formula	symmetry	case	theory	remark	result
H4MgZnO4	C2/m	-	r2SCAN+D4	-	computed width of the largest electronic gap close to E_F 3.744 eV; computed E_LUMO − E_HOMO 3.744 eV
Sc2AlInGa2N6	C2	-	r2SCAN+rVV10	doubtful: it includes the strain energy of another functional's geometry	mixing energy relative to Sc2AlIn3N6 and Sc2AlGa3N6 in the C2/m structure 25.73 meV/atom
LaIn3 (111)	Pm-3m	10.9 Å thick	PBEsol+D3(BJ)	-	vacuum work function 3.57 eV
WZrSeTe3	P3m1	Sb at the Zr position, 1-in-4 replacement	rev-vdW-DF2	-	electronic density of states near the Fermi level (within about 0.4 eV) 0.388 states/eV per atom
TiTa	Cmmm	(100) surface, 6.5 Å film	DFT-PBEsol	-	vacuum work function 3.59 eV
Pb2SeTe (11-20)	R-3m	4.5 Å thick	DFT (LDA)	-	valence band maximum below the vacuum level 4.94 eV
Hf2ZrTiO8	I-4	-	LAK	doubtful: it includes the strain energy of another functional's geometry	mixing energy relative to HfZrO4 and HfTiO4 in the I41/a structure -1.887 meV/atom
B20 NiSi	P213	(001) surface, 9.0 Å film	PET-OMAD-S (machine-learned potential)	-	surface energy per unit area 0.98 J m⁻²
nickel disilicide (NiSi2)	Fm-3m	Cu at the Ni position, 1-in-8 replacement	DFT-PBE	-	unit cell dimension a 5.476 Å; mean dopant–neighbour distance over the 8 closest atoms 2.413 Å; per-atom volume change ΔV/V_0 1.700 %
RuFe2Ni	P4/mmm	-	DFT-PBE	-	formation energy per atom 0.13 eV atom⁻¹
NaSn2As2	R-3m	-	DFT-r2SCAN	-	electronic density of states near the Fermi level (within about 0.2 eV) 0.296 states/eV per atom
MgCd2Te3 (11-20)	P3m1	7.0 Å thick	DFT-PBE	-	conduction band minimum below the vacuum level 3.69 eV